Computed values

| Crystal | Symmetry | Method | Formation energy [eV per atom] |
|---|---|---|---|
| MgGe2Se5 | No. 20 | r²SCAN+rVV10 | -0.58 |
| Ga2TaTe5 | No. 2 | r²SCAN+rVV10 | -0.36 |
| KAl2Sb2O6F | No. 155 | r²SCAN | -2.37 |
| ScNiAs | P-62m | r²SCAN+rVV10 | -1.07 |
| CuZnV2O6 | C2 | r²SCAN+U | -1.97 |
| AlMo2(BO3)3 | P321 | r²SCAN+U | -2.59 |
| Cs8PtAu6 | No. 225 | r²SCAN | -0.26 |
| Ba2GeSiP4 | P-1 | r²SCAN | -0.68 |